SevenNet-0 (machine-learned potential) gives the (001) surface of cubic thorium dodecaboride (ThB12) (Fm-3m) (d_slab = 11.3 Å) a surface energy of 2.02 J/m2.
PET-OMAD-S (machine-learned potential) gives monoclinic ScAlGaN3 (010) (C2/c) (d_slab = 13.9 Å) a surface energy of 1.88 J/m2.
r²SCAN predicts that trigonal GeSi3C3Sn (11-20) (P3m1) (d_slab = 5.1 Å) (remark: doubtful: it includes the strain energy of another functional's geometry) has a surface energy of 1.21 J/m2.
PBE+rVV10L predicts that orthorhombic IrCuAl2 (110) (Cmme) (d_slab = 8.7 Å) (remark: doubtful: it includes the strain energy of another functional's geometry) has a surface energy of 1.86 J/m2.
rSCAN predicts that rock-salt aluminum arsenide (110) (Fm-3m) (d_slab = 13.0 Å) (remark: doubtful: it includes the strain energy of another functional's geometry) has a surface energy of 0.73 J/m2.
optB88-vdW gives orthorhombic ordered Zr0.5Ti0.5Si (100) (Pmn2_1) (d_slab = 5.6 Å) (remark: doubtful: it includes the strain energy of another functional's geometry) a surface energy of 1.92 J/m2.
r²SCAN predicts that monoclinic RuCoGeSi (100) (P2_1) (d_slab = 13.9 Å) (remark: doubtful: it includes the strain energy of another functional's geometry) has a surface energy of 2.21 J/m2.
SevenNet-0 (machine-learned potential) gives rhombohedral Ta2CS (11-20) (R-3m) (d_slab = 11.3 Å) a surface energy of 1.50 J/m2.
GGA-PBEsol predicts that the (100) surface of ThRh2Si2 (I4/mmm) (4.1 Å film) has a surface energy of 2.05 J/m2.
GGA-PBEsol predicts that rhombohedral ordered Sc0.5Al0.5N (11-20) (R-3m) (d_slab = 6.1 Å) has a surface energy of 2.66 J/m2.
GGA-PBE predicts that monoclinic W2MoGe3Si3 (010) (Cm) (d_slab = 4.6 Å) has a surface energy of 1.75 J/m2.
GGA-PBE predicts that rhombohedral PtAgCu3 (11-20) (R3m) (d_slab = 8.2 Å) has a surface energy of 1.38 J/m2.
GGA-PBE gives hexagonal CaLiAs (10-10) (P-62m) (d_slab = 18.6 Å) a surface energy of 0.91 J/m2.
rSCAN predicts that hexagonal Pt2Si3 (0001) (P6_3/mmc) (d_slab = 6.0 Å) (remark: doubtful: it includes the strain energy of another functional's geometry) has a surface energy of 1.23 J/m2.
BLYP gives tetragonal Fe2CoNi (110) (P4/mmm) (d_slab = 4.1 Å) (remark: doubtful: it includes the strain energy of another functional's geometry) a surface energy of 1.53 J/m2.
DFT-LDA predicts that the (0001) surface of ilmenite-type MgGeO3 (R-3) (4.6 Å film) (remark: doubtful: it includes the strain energy of another functional's geometry) has a surface energy of 1.34 J/m2.